{"compound": "rhombohedral CuGdO3", "space_group": "R-3c", "method": "r²SCAN+U", "magnetization [T]": 0.00, "energy change from FM to the most stable non-FM ordering [meV per magnetic atom]": -114}